1. Ra5CmO6 (C2/m): r²SCAN net magnetic moment 0.00 μB per formula unit